First-principles data

PBEsol ΔSCF on r²SCAN+rVV10 geometries predicts that a C atom (bonded to 3 H and N; one of 4 alike) of intact adsorbed Zr(NEtMe)4 on bare CoSi2(111), ending in a Si-Co-Si trilayer (coverage 0.91 per nm²) (remark: not checked against measurements) has a core-level C 1s binding-energy shift (relative to C bonded to 3 H and N in gaseous Zr(NEtMe)4, a mean over 4 such atoms, after adding the adsorbate-free surface's work function) of -0.16 eV. PBEsol predicts that a vanadium adatom on palladium (111) (remark: the same calculation in r2SCAN+rVV10 missed its lab check on metal adatoms; functionals disagree on its spin) has an adatom adsorption energy E_ads (gas-phase atom as zero, negative if bound) of -5.389 eV. B3LYP-D4/C-PCM predicts that the fourth transition state in the aqueous cleavage of the Si-O bond of Si(OH)3-OB(OH)3⁻ (a cluster model of borosilicate glass) by HF with HCl (3 further explicit waters, etchant at 1 mol/L, its parts already together, associative path; at this point: H transfer) has a length of the Si–O bond to the leaving group of 1.848 Å and a magnitude of the imaginary wavenumber of 339 cm-1. G0W0@ωB97X-D3(BJ)//ωB97X-D3(BJ) gives gaseous V(NH2)4 (name: tetraamidovanadium) (remark: not checked against measurements) a binding energy of occupied level 1 counted down from the HOMO, degenerate levels counted once of 7.9 eV, a binding energy of occupied level 2 counted down from the HOMO, degenerate levels counted once of 9.0 eV, a binding energy of occupied level 3 counted down from the HOMO, degenerate levels counted once of 9.6 eV, a binding energy of occupied level 4 counted down from the HOMO, degenerate levels counted once of 10.2 eV, a binding energy of occupied level 5 counted down from the HOMO, degenerate levels counted once of 12.5 eV and a binding energy of occupied level 6 counted down from the HOMO, degenerate levels counted once of 12.8 eV. r2SCAN predicts that Rh on Ga's site in zinc-blende GaP [F-43m] (net spin 2 μB at charge 0 and 3 μB at charge -1, in a metastable form at charge 0) has a configuration-coordinate difference ΔQ between the q = 0 and q = -1 equilibrium geometries of 1.74 amu^½ Å and a max. atomic displacement, 0/-1 of 0.10 Å. a collision-limit estimate on CCSD(T)//PBE0-D3(BJ) gives the gas-phase reaction [YMe3]2 → 2 YMe3 (remark: not checked against measurements) a log10 of an upper bound on the high-pressure rate constant in s⁻¹ at 200 °C of -5.8, a log10 of an upper bound on the high-pressure rate constant in s⁻¹ at 300 °C of -1.3 and a log10 of an upper bound on the high-pressure rate constant in s⁻¹ at 400 °C of 1.8. HSE06 predicts that a pair made of a vacant zirconium site and tungsten substituting for hafnium (Va_{Zr}–W_{Hf}) in ZrHfO4 [Pc, no. 7] (polar orthorhombic phase, Hf and Zr in alternate (001) planes, charge -1, spin 1/2, about C1 symmetry, nucleus: Zr with 7 O at 2.04 to 2.31 Å, 3.22 Å from the atom with the most spin) (remark: this charge is never the stable one; the isotropic part is numerically unsure by about 3 MHz; the isotropic part lacks core polarization) has an A(⁹¹Zr) principal value (smallest in magnitude) of 1.59 MHz, an intermediate-magnitude principal value of the ⁹¹Zr hyperfine tensor of 1.96 MHz and an A(⁹¹Zr) principal value (largest in magnitude) of 2.12 MHz. r2SCAN gives H_i point defect near the interface of a-La2O3 on a-SiO2 (distance to interface 1 = 5.5 Å, in a-La2O3, local coordination 1 La + 1 O at q = +2, 4 La at q = -1) (remark: one site in one model; a metastable level in HSE06; the H stays a proton, with its electrons on the stack's own atoms; not converged with the cell's size; its depth differs with its charge; the same calculation in HSE06 missed its lab check) a (0/-1) charge transition level above the a-La2O3 VBM of 1.39 eV. r²SCAN+rVV10 predicts that CH4 adsorbed on bare amorphous Al2O3 (coverage 0.90 per nm², intact) (remark: not checked against measurements; one small patch, and a learned potential made the glass) has an adsorption energy E_ads (negative = exothermic) of -0.28 eV. r2SCAN gives a pair made of an oxygen self-interstitial and niobium substituting for hafnium (O_{i}–Nb_{Hf}) in m-HfO2 (net charge -1 e) (remark: such values missed their lab check) an initial-state O 1s core-level binding energy shift relative to the pristine crystal for an atom 1.0 Å from the defect center of -0.55 eV, an initial-state O 1s core-level binding energy shift relative to the pristine crystal for an atom 1.9 Å from the defect center of -0.07 eV, an initial-state O 1s core-level binding energy shift relative to the pristine crystal for an atom 2.0 Å from the defect center of -0.05 eV, an initial-state O 1s core-level binding energy shift relative to the pristine crystal for an atom 2.1 Å from the defect center of -0.22 eV, an initial-state O 1s core-level binding-energy shift relative to the perfect crystal (single atom 2.5 Å from the defect center, lower value of the 2 inequivalent sites at that distance) of 0.00 eV and an initial-state ΔEB(O 1s) w.r.t. perfect crystal (one atom at r = 2.5 Å from defect center, higher-valued of 2 site types at this r) of 0.30 eV. harmonic transition-state theory on RPBE//rev-vdW-DF2 gives the reaction Ru(CH2CHCH2)2(cod)* → Ru(CH2CHCH2)(CH2CHCH)(cod)* + H* on Ru(0001) precovered with 10.1 H per nm² (1.59 nm² cell, cod: 1,5-cyclooctadiene) (remark: the search may have missed a lower arrangement of the layer; the barrier may be too low, as DFT didn't follow the whole path; any barrier to entering the layer is left out; may be too fast, as any rise to the separated fragments isn't counted) a log₁₀ of the reaction probability per gas-surface collision at 300 °C, without blocking by the layer of -14.7. RPBE//r²SCAN+rVV10 predicts that the reaction N-H* + Hf(NMe2)4 → N-Hf(NMe2)3* + HNMe2 (first ligand exchange) on θ-phase TaN(0001) with one monolayer of NH occupying the lattice sites of the next N layer (surface cell area 0.89 nm²) (remark: not checked against measurements; includes a rearrangement after desorption; its electronic state is in doubt) has a desorption energy of the gaseous product of -1.71 eV.